Simulation summary

DFT (r2SCAN) run on Cd5 S3 Se3 Zn1 (space group Cm, monoclinic), neutral V_{Cd} (site 4 of 5), 24-atom host supercell finished: average outward displacement of the defect's nearest neighbors = -0.094 Å, maximum change in position of a host atom = 0.208 Å
DFT-PBEsol run on In3 Se2 (space group Fdd2, orthorhombic), neutral Se_{In} (5-fold site), 30-atom host supercell finished: average outward displacement of the defect's nearest neighbors = 0.318 Å, maximum change in position of a host atom = 1.498 Å
DFT (r2SCAN) run on Ni1 Sb2 Ti3 Zr3 (space group P31m, trigonal), neutral Ni_{Sb}, 27-atom host supercell finished: average outward displacement of the defect's nearest neighbors = -0.108 Å, maximum change in position of a host atom = 0.180 Å
DFT (r2SCAN) run on La1 Mg5 Y2 (space group I4/mmm, tetragonal), neutral La_{Y}, 40-atom host supercell finished: average outward displacement of the defect's nearest neighbors = 0.035 Å, maximum change in position of a host atom = 0.073 Å